Simulation summary

[HSE06 ΔSCF on r2SCAN+rVV10 geometries] β-Si3N4(0001) with 6.0 NH2 and 6.0 NH per nm², surface N atom (bonded to 3 Si; 2.9 Å below the surface's top heavy atom; one of 12 alike) (remark: its lab check passed, but had no case like this): core-level N 1s binding energy (from the vacuum level, calibrated to one measured line) = 400.66 eV
[RPBE ΔSCF on r2SCAN+rVV10 geometries] pristine Ir(111), N atom (bonded to 2 C and Zr, and to Ir of the surface; one of 3 alike) of intact adsorbed ZrCp(NMe2)3, at a coverage of 0.98/nm² (remark: its lab check passed, but had no case like this; at best metastable, as a reacted form is lower): core-level N 1s binding energy (from the Fermi level, calibrated to one measured line) = 398.84 eV
[r2SCAN ΔSCF on r2SCAN+rVV10 geometries] SiO2(101) (α-cristobalite, single SiOH: 4.9 nm⁻²), N atom (in C8H12HfNO2; bonded to 2 C and Hf) of the adsorbed product of the step O-Hf(C5H5)(NMe2)2* + HCOOH → O-Hf(C5H5)(NMe2)(O2CH)* + HNMe2 (earlier: HfCp(NMe2)3 binds at O-H and loses NMe2 as HNMe2), at a coverage of 0.61/nm² (remark: its lab check passed, but had no case like this; the product may have lower forms): core-level N 1s binding energy (from the vacuum level of the adsorbate-free surface, calibrated to one measured line) = 403.18 eV
[HSE06 ΔSCF on r2SCAN+rVV10 geometries] bare α-Al2O3(0001), N atom (bonded to 2 H and C, and to Al of the surface) of intact adsorbed aniline, coverage 0.73 per nm²: core-level N 1s binding energy (from the vacuum level of the adsorbate-free surface, calibrated to one measured line) = 407.03 eV
[r2SCAN ΔSCF on r2SCAN+rVV10 geometries] hydroxylated m-ZrO2(-111) slab with 4.5 bridge-bonded OH per nm² of surface, N atom (in C6H18HfN3; bonded to 2 C and Hf, and to Zr of the surface; one of 2 alike) of the adsorbed product of the step O-H* + Hf(NMe2)4 → O-Hf(NMe2)3* + HNMe2, at a coverage of 0.75/nm² (remark: its lab check passed, but had no case like this; the product may have lower forms): core-level N 1s binding energy (from the vacuum level of the adsorbate-free surface, calibrated to one measured line) = 402.66 eV
[HSE06 ΔSCF on r2SCAN+rVV10 geometries] hydroxylated m-HfO2(-111) with terminal and bridging OH coverages of 2.3 and 2.3 nm⁻², N atom (bonded to 2 C and Hf, and to Hf of the surface) of intact adsorbed HfCp(NMe2)3, at a coverage of 0.76/nm² (remark: its lab check passed, but had no case like this): core-level N 1s binding energy (from the vacuum level of the adsorbate-free surface, calibrated to one measured line) = 403.62 eV
[PBEsol ΔSCF on r2SCAN+rVV10 geometries] uncovered (111) face of CoSi2 with a terminal silicon–cobalt–silicon trilayer, N atom (bonded to 2 C and Si, and to Si of the surface) of intact adsorbed SiH3(NEt2), at a coverage of 0.91/nm² (remark: its lab check passed, but had no case like this; at best metastable, as a reacted form is lower): core-level N 1s binding energy (from the Fermi level, calibrated to one measured line) = 399.65 eV
[RPBE ΔSCF on r2SCAN+rVV10 geometries] gaseous (tert-butylimido)tris(diethylamido)niobium (Nb(NtBu)(NEt2)3), N atom (bonded to 2 C and Nb; one of 3 alike), isolated-molecule calculation (remark: its lab check passed, but lacked some of these elements): core-level N 1s binding energy (from the vacuum level, calibrated to one measured line) = 402.52 eV, core-level N 1s binding-energy shift (relative to N bonded to 3 H in gaseous NH3) = -3.00 eV
[RPBE ΔSCF on r2SCAN+rVV10 geometries] bare TiN(100), N atom (bonded to 2 C and Zr, and to Ti of the surface; N-C 1.46 to 1.47 Å, N-Zr 2.33 Å, N-surface Ti 2.26 Å; one of 2 alike) of intact adsorbed ZrCp(NMe2)3, coverage 0.86 per nm² (remark: its lab check passed, but had no case like this; the hole is probably overscreened in this small cell): core-level N 1s binding energy (from the Fermi level, calibrated to one measured line) = 398.95 eV, core-level N 1s binding-energy shift (relative to the substrate's own line) = 1.73 eV
[r2SCAN ΔSCF on r2SCAN+rVV10 geometries] a-InGaZnO4 functionalized with OH at 6.9 groups/nm², N atom (in C6H17N2OZr; bonded to 2 C and Zr) of the adsorbed product of the step O-Zr(NEtMe)3* + H2O → O-Zr(NEtMe)2(OH)* + HNEtMe (earlier: Zr(NEtMe)4 binds at O-H and loses NEtMe as HNEtMe), at a coverage of 0.86/nm² (remark: its lab check passed, but had no case like this; one small patch, and a learned potential made the glass; the surface is metastable, as it has a lower form; the product may have lower forms): core-level N 1s binding energy (from the vacuum level of the adsorbate-free surface, calibrated to one measured line) = 402.59 eV
[r2SCAN ΔSCF on r2SCAN+rVV10 geometries] p(2×1)-O/Mo(110) (0.5 ML, threefold hollow), N atom (bonded to 3 C; one of 2 alike) of intact adsorbed 1,3-dimethylimidazol-2-ylidene, at a coverage of 0.89/nm² (remark: its lab check passed, but had no case like this): core-level N 1s binding energy (from the Fermi level, calibrated to one measured line) = 400.70 eV
[r2SCAN ΔSCF on r2SCAN+rVV10 geometries] clean C54-TiSi2(001), N atom (bonded to 2 N, and to Si of the surface) of intact adsorbed benzotriazole, at a coverage of 0.64/nm² (remark: its lab check passed, but had no case like this; the thin slab distorts; the surface is metastable, as it has a lower form): core-level N 1s binding energy (from the Fermi level, calibrated to one measured line) = 399.56 eV